Simulation summary

Task: estimate the r²SCAN result for Sr2HfRuO6 [I4/m].
Answer: density 7.10 g/cm³, energy above competing phases 8 meV/atom, cohesive energy 6.17 eV/atom and states at Fermi level 0.28 per eV per atom

Q: What does r²SCAN give for ordered Mg0.4Cd0.6Te0.2S0.8 [C2]?
A: The density is 4.09 g/cm³, the energy above competing phases is 65 meV/atom and the cohesive energy is 3.12 eV/atom.

In experiments on SbSeBr (Pnma), the density is 5.57 g/cm³ (298 K, X-ray).
Q: What does r²SCAN+rVV10 give for SbSeBr [Pnma]?
A: The density is 5.37 g/cm³, the energy above competing phases is -38 meV/atom and the cohesive energy is 2.82 eV/atom.

Task: estimate the r²SCAN result for Y2In [P63/mmc].
Answer: density 5.70 g/cm³, energy above competing phases -3 meV/atom, cohesive energy 4.04 eV/atom and states at Fermi level 0.59 per eV per atom

Q: What does r²SCAN give for Y2AsS [R-3m]?
A: The density is 5.16 g/cm³, the energy above competing phases is 2 meV/atom, the cohesive energy is 5.59 eV/atom and the states at Fermi level is 0.30 per eV per atom.

Task: estimate the r²SCAN result for BaPb [Cmcm].
Answer: density 6.85 g/cm³, energy above competing phases -56 meV/atom, cohesive energy 3.22 eV/atom and states at Fermi level 0.28 per eV per atom

Task: estimate the r²SCAN+U result for Sr4Cu2O7 [P21/c].
Answer: density 5.43 g/cm³ and energy above competing phases -1 meV/atom

Q: What does r²SCAN give for NbCu2 [P6/mmm]?
A: The density is 9.03 g/cm³, the energy above competing phases is -19 meV/atom, the cohesive energy is 4.75 eV/atom and the states at Fermi level is 0.25 per eV per atom.

Q: What does r²SCAN give for NbGa3 [I4/mmm] (no spin)?
A: The density is 8.00 g/cm³, the cohesive energy is 4.09 eV/atom and the states at Fermi level is 0.147 per eV per atom.

Q: What does r²SCAN give for Pd5Au2Sn [I4/mmm]?
A: The density is 13.48 g/cm³, the energy above competing phases is -17 meV/atom, the cohesive energy is 4.15 eV/atom and the states at Fermi level is 0.17 per eV per atom.

Q: What does r²SCAN+U give for Li11Mn12(BO3)12 [P1]?
A: The density is 3.32 g/cm³ and the energy above competing phases is 18 meV/atom.

Task: estimate the r²SCAN result for MgTiNi [P4/nmm].
Answer: density 4.62 g/cm³, energy above competing phases 42 meV/atom, cohesive energy 3.91 eV/atom and states at Fermi level 0.86 per eV per atom